According to GGA-PBEsol, WAl₆O₁₂ (space group R3̄) (at p = 4 GPa) (remark: without LO-TO splitting) has a maximum zone-center phonon frequency (no LO-TO splitting) of 894 cm^-1.